Simulation summary

When ZrNbSi2Bi2 (space group P4mm) (ε = +2.4% along [001], all other strain components zero) is calculated with mBEEF (remark: doubtful), the electronic density of states near the Fermi level (within about 0.2 eV) is 0.295 states/eV per atom.
When Rb2PbSb2 (space group Ibam) is calculated with HSE06, the K_0 is 14 GPa.
When ordered Hf0.5Zr0.5Si2C3 (space group Cm) is calculated with SevenNet-l3i5 (machine-learned potential), the cell volume per atom is 12.0 Å3/atom.
When RhSbS (space group Pmn21) (-1.5% uniaxial strain along [100]) is calculated with PBEsol, the electronic density of states near the Fermi level (within about 0.2 eV) is 0.062 states/eV per atom, the strain energy is 1.814 meV per atom and the longitudinal stress in uniaxial tension (+) or compression (−) is -1.949 GPa.
We ran M06-2X on SrSnTi2O6 (space group R3) (at a pressure of 4 GPa) and found that its computed lowest direct band-gap energy E_dir is 6.113 eV.
We ran EAM (force field) on FePt6Ni (space group P4/mmm) (-1% equibiaxial strain in (001)) and found that its cell volume per atom is 13.8 Å3/atom.
We ran PET-OMat-S+D3(BJ) (machine-learned potential) on Xe (space group Fmmm) and found that its cell volume per atom is 68.2 Å3/atom.
When antiperovskite Ba3SnO (at a pressure of 4 GPa) is calculated with r²SCAN+SOC, the computed electronic band gap is 0.00 eV.
When ordered SbSe1.5S0.5 (space group Cm) is calculated with r²SCAN+D3(BJ), the cell volume per atom is 26.6 Å3/atom.
When KPrS2 (space group R-3m) is calculated with PBEsol, the spin polarisation of the electronic states near the Fermi level is 100 % and the largest single-site spin moment (m_max) is 1.905 Bohr magnetons.
We ran PBEsol on SrCaIrGaO6 (space group Cm) (uniaxial strain ε = -2% along [001]) and found that its magnetic moment per atom is 0.17 Bohr magnetons per atom.
When Co3PtPdNi7 (space group Pmmm) is calculated with EAM (force field) (remark: without LO-TO splitting), the top zone-centre optical mode is 304 cm-1.
When cubic CaSiO3 perovskite (uniaxial strain ε = -3% along [001]) is calculated with TASK, the m_e* is 0.66 m₀.
When Ni2SnBi (space group P3m1) is calculated with SevenNet-l3i5 (machine-learned potential), the lowest zone-centre optic mode frequency (negative when imaginary) is 34.21 cm-1.
When Ti2RuRhCo2Al2 (space group P-4m2) is calculated with PET-OMat-S (machine-learned potential), the cell volume per atom is 13.3 Å3/atom.
When ordered Cd0.75Hg0.25S (space group R3m) is calculated with MN15, the computed electronic band gap is 2.75 eV.